Calculations on CoO₆TeY [P3̄1c, No. 163] (calculated at 300 K) with r2SCAN+U yield a phonon frequency below which 50% of the heat is carried of 81 cm-1 and a phonon frequency below which 90% of the heat is carried of 204 cm-1.
Calculations on AgSe₃SrY [P2₁/m, No. 11] with r2SCAN+rVV10 yield an rms atomic displacement of silver per Cartesian direction at 298 K of 0.130 Å, an rms atomic displacement of strontium per Cartesian direction at 298 K of 0.107 Å, an rms atomic displacement of yttrium per Cartesian direction at 298 K of 0.090 Å and an rms atomic displacement of selenium per Cartesian direction at 298 K of 0.098 Å.